Calculated properties

MgGa2SiN4 [Pmn21], carriers: holes / HSE06 / hole mass mh along the lowest-mass direction with the HSE06 hybrid functional 0.88 m_e / largest principal hole effective mass (HSE06) 1.70 m_e / assured DOS mass md* for holes from HSE06 1.08 m_e / hole Fermi surface complexity factor (HSE06) 1.0 / assured hole Fermi surface complexity factor (HSE06) 1.0 / smallest HSE06-calculated vertical energy distance from the hole band to the next band near the VB edge 0.04 eV
thortveitite-type cadmium pyroarsenate, carriers: holes / HSE06 / hole mass mh along the lowest-mass direction with the HSE06 hybrid functional 0.95 m_e / largest principal hole effective mass (HSE06) 8.81 m_e / assured DOS mass md* for holes from HSE06 2.26 m_e / hole Fermi surface complexity factor (HSE06) 2.2 / assured hole Fermi surface complexity factor (HSE06) 2.0 / smallest HSE06-calculated vertical energy distance from the hole band to the next band near the VB edge 0.38 eV
AgGa2AsSe2 [Cc], carriers: holes / HSE06 / hole mass mh along the lowest-mass direction with the HSE06 hybrid functional 0.24 m_e / largest principal hole effective mass (HSE06) 4.11 m_e / assured DOS mass md* for holes from HSE06 0.69 m_e / hole Fermi surface complexity factor (HSE06) 1.5 / assured hole Fermi surface complexity factor (HSE06) 1.5 / smallest HSE06-calculated vertical energy distance from the hole band to the next band near the VB edge 0.06 eV
Zn2InGaO5 [P63/mmc], carriers: holes / HSE06 / hole mass mh along the lowest-mass direction with the HSE06 hybrid functional 2.67 m_e / assured DOS mass md* for holes from HSE06 5.13 m_e / hole Fermi surface complexity factor (HSE06) 1.5 / assured hole Fermi surface complexity factor (HSE06) 1.5 / smallest HSE06-calculated vertical energy distance from the hole band to the next band near the VB edge 0.00 eV